First-principles data

DFT (PBEsol) gives TaGe₂ [I4/mmm, #139] (at 9 GPa) (remark: doubtful) a mean Fermi velocity of 7.045 10⁵ m/s.
DFT (PBEsol) predicts that monoclinic HfO2 [P21/c] (+3% biaxial strain in the (001) plane) has an energy relative to the unstrained cell of 25.91 meV/atom and a mean in-plane stress, positive in tension of 12.10 GPa.